DFT results

(010) Ba8IrPtAu2 surface (P2/m), outermost layer Ba2Pt, subsurface Ba2Au; r²SCAN; work function Φ 2.30 eV